Simulation summary

We ran DFT-PBE on Si<sub>Mo</sub><sup>×</sup> in MoGeSi (space group I4mm, tetragonal) (calculated in a cell of 27 atoms) and found that its density of states N(E) averaged over approximately E<sub>F</sub> ± 0.4 eV is 0.294 states/eV per atom.
We ran DFT-PBE on LaRu3C2 (space group P6/mmm) and found that its density of states N(E) averaged over approximately E<sub>F</sub> ± 0.4 eV is 0.396 states/eV per atom.
We ran DFT (LDA) on O substituting for N in Ta2CN (space group Pmma) (1 in 8) and found that its density of states N(E) averaged over approximately E<sub>F</sub> ± 0.4 eV is 0.407 states/eV per atom.
We ran DFT-PBEsol on V<sub>In</sub><sup>×</sup> in PtInAl (space group I-4m2, tetragonal) ((001)-oriented, in-plane biaxial strain of +3.6%, supercell size 24 atoms) and found that its density of states N(E) averaged over approximately E<sub>F</sub> ± 0.4 eV is 0.418 states/eV per atom.
We ran DFT-PBE on PtAu (space group P4/mmm) (remark: doubtful) and found that its density of states N(E) averaged over approximately E<sub>F</sub> ± 0.4 eV is 0.797 states/eV per atom.
We ran rev-vdW-DF2 on V<sub>Al</sub><sup>×</sup> (site 2 of 3) in tetragonal zirconium trialuminide (calculated in a cell of 40 atoms) and found that its density of states N(E) averaged over approximately E<sub>F</sub> ± 0.4 eV is 0.316 states/eV per atom.
We ran DFT-r2SCAN on Mg substituting for In in InGaTe2 (space group R-3m) (1 in 7) and found that its density of states N(E) averaged over approximately E<sub>F</sub> ± 0.4 eV is 0.378 states/eV per atom.
When Y2ZnHg (space group Fm-3m) is calculated with SCAN, the density of states N(E) averaged over approximately E<sub>F</sub> ± 0.4 eV is 0.670 states/eV per atom.
We ran DFT-r2SCAN on a neutral Cd interstitial in PdCd3 (space group Pm-3m) (32-atom cell) and found that its density of states N(E) averaged over approximately E<sub>F</sub> ± 0.4 eV is 0.282 states/eV per atom.
We ran DFT-PBEsol on B<sub>2</sub>NAs (space group C2/m, monoclinic) (+3% biaxial strain in the (010) plane, indexed on the ordered cell) and found that its density of states N(E) averaged over approximately E<sub>F</sub> ± 0.4 eV is 0.124 states/eV per atom.
We ran DFT-PBEsol on Hf substituting for Ti in TiAg3 (space group Pm-3m) (25% Hf) (remark: doubtful) and found that its density of states N(E) averaged over approximately E<sub>F</sub> ± 0.4 eV is 1.136 states/eV per atom and its total spin magnetic moment of the cell is 6.564 Bohr magnetons.
When Mg<sub>Au</sub><sup>×</sup> in Mg<sub>4</sub>Ag<sub>3</sub>Au (space group Im-3m, cubic) (calculated in a cell of 64 atoms) is calculated with rev-vdW-DF2, the density of states N(E) averaged over approximately E<sub>F</sub> ± 0.4 eV is 0.288 states/eV per atom.